Calculated properties

Formula, Symmetry, Functional, Result
K2NaGaAs2, Ibam, r²SCAN, elastic shear modulus 15 GPa; modulus of elasticity 38 GPa
Ta2MoTc, Fm-3m, r²SCAN, B_0 256 GPa